Formula	System	Theory	Remark	Enthalpy relative to the separated reactants at 298 K [kJ mol⁻¹]
an intermediate of the gas-phase ligand exchange Rh(CH2CHCH2)(CO)2 + SiCl(CH3)3 → RhCl(CO)2 + Si(CH2CHCH2)(CH3)3	singlet, whose only reacting bonds are the old Rh-C and the new Rh-Cl	r2SCAN-D4//ωB97X-D3(BJ)	not checked against measurements	43.1
the reactant complex of the gas-phase protolysis TiI4 + PH3 → Ti(PH2)I3 + HI	singlet	PBE0-D3(BJ)//ωB97X-D3(BJ)	not checked against measurements	-41.5
product complex of the gas-phase ligand exchange Ta(N(CH3)2)5 + Si2H6 → TaH(N(CH3)2)4 + CH3N(CH3)SiH2SiH3	2S+1 = 1	r2SCAN-D4//ωB97X-D3(BJ)	not checked against measurements	9.8
the reactant complex of the gas-phase reaction Hf(CH3O)(MeCp)2(CH3) + HOSiH2OSiH2OH → Hf(OSiH2OSiH2OH)(MeCp)2(CH3) + CH3OH	singlet; path: proton relay through the neighboring OH; second reactant: a molecular model of a pair of neighbouring silanols; surface modeled: silica	PW6B95-D3(BJ)//ωB97X-D3(BJ)	not checked against measurements	-55.1
intermediate of the gas-phase reaction Mo(N(CH3)2)4 + cyclo[NHSiH2NHSiH2] → Mo(NHSiH2NHSiH2N(CH3)2)(N(CH3)2)3	singlet, with both the old and the new bonds; second reactant: a molecular model of a silazane ring of two Si; surface modeled: silicon nitride	ωB97M-V//ωB97X-D3(BJ)	not checked against measurements; a structure keeps a stray imaginary mode	-45.4
initial complex formed between Ta(CH3)3Cl2 and PH3 in the gas phase before protolytic cleavage to Ta(CH3)2(PH2)Cl2 and CH4	2S+1 = 1	ωB97M-V//ωB97X-D3(BJ)	not checked against measurements	-5.2
the reactant complex of the gas-phase protolysis AlH(CH3)Cl + HCl → AlHCl2 + CH4	singlet	PBE0-D3(BJ)//ωB97X-D3(BJ)	not checked against measurements	-29.8
the reactant complex of the gas-phase ligand exchange GaH(CH3)2 + AlH3 → GaH2(CH3) + AlH2(CH3)	singlet	ωB97M-V//ωB97X-D3(BJ)	not checked against measurements	-120.5
reactant complex of the protolysis reaction V(N(CH3)2)4 + CH3OH → V(N(CH3)2)3(CH3O) + HN(CH3)2 in the gas phase	multiplicity = 2	r2SCAN-D4//ωB97X-D3(BJ)	not checked against measurements	-26.9
the product complex of the gas-phase ligand exchange WOF4 + In(CH3)3 → WO(CH3)F3 + In(CH3)2F	singlet	PW6B95-D3(BJ)//ωB97X-D3(BJ) (ωB97X-V for some structures)	not checked against measurements	-122.7
product complex of the gas-phase ligand exchange Sb(N(CH3)2)3 + Al(CH3)3 → Sb(N(CH3)2)2(CH3) + Al(N(CH3)2)(CH3)2	2S+1 = 1	PBE0-D3(BJ)//ωB97X-D3(BJ)	not checked against measurements	-195.8
reactant complex of the gas-phase abstraction MoCp2Cl2 + SiH3 → MoCp2Cl + SiH3Cl	multiplicity = 2	ωB97M-V//ωB97X-D3(BJ)	not checked against measurements	-13.6
the product complex of the gas-phase ligand exchange WH3Br2 + AlH3 → WH4Br + AlH2Br	doublet	r2SCAN-D4//ωB97X-D3(BJ)	not checked against measurements; strong spin-orbit coupling is left out	-198.6
the reactant complex of the gas-phase oxidative addition Ru(CO)3 + SiHCl3 → RuH(SiCl3)(CO)3	singlet	PW6B95-D3(BJ)//ωB97X-D3(BJ) (ωB97X-V for some structures)	not checked against measurements	-72.2
initial complex formed between Zn(C2H5)(NH2) and NH3 in the gas phase before protolytic cleavage to Zn(NH2)2 and C2H6	2S+1 = 1	r2SCAN-D4//ωB97X-D3(BJ)	not checked against measurements	-44.9
intermediate species in the vapor-phase ligand exchange of ReCl5 with BH3 producing ReHCl4 and BH2Cl	spin multiplicity 3, containing both old and new bonds	r2SCAN-D4//ωB97X-D3(BJ)	not checked against measurements; strong spin-orbit coupling is left out	-90.3